Computed values

Lu-substituted wurtzite AlN (8.33% cation-site substitution), stress-free, one quasi-random Al44Lu4N48 cell
functional: DFT (PBEsol)
remark: the same calculation in HSE06 missed its lab check
calculated VBM–CBM gap (counting any defect levels): 3.71 eV